First-principles data

crystal & space group & case & functional & result \\
\hline
intermetallic V2W(11-20) & P-3m1 & - & r2SCAN & surface energy per unit area 2.98 J/m2 \\
Sr2CdS3 & P-3m1 & - & r2SCAN+rVV10 & V/N 24.6 A^3/atom \\
CaAl2O4 & P63 & (11-20) surface & r2SCAN & surface energy per unit area 1.57 J/m2 \\
lithium aluminum telluride (Li3Al5Te8) & P1 & (10-1)-oriented surface & r2SCAN+rVV10 & surface energy per unit area 0.40 J/m2 \\